Simulation summary

1. alpha-Al2O3 (space group R-3c, #167), Co incorporated on the Al sublattice (Co_Al), charge +1, spin 1/2, about C3 symmetry, nucleus: Al with 6 O at 1.84 to 1.98 Å, 2.8 Å from the atom with the most spin, mean of 3 alike: PBEsol on HSE06 geometries (remark: the isotropic part lacks core polarization) isotropic ²⁷Al HFCC 3.83 MHz, b(²⁷Al) = (A∥ − A_iso)/2 1.13 MHz
2. wurtzite AlN, Si–vacancy complex (Si_Al–V_N), charge +1, spin 1/2, about Cs symmetry, nucleus: Al with 3 N at 1.88 to 1.90 Å, 3.19 Å from the atom with the most spin, mean of 2 alike: DD-PBE0 on HSE06 geometries (remark: the isotropic part lacks core polarization) isotropic ²⁷Al HFCC 86.8 MHz, b(²⁷Al) = (A∥ − A_iso)/2 7.90 MHz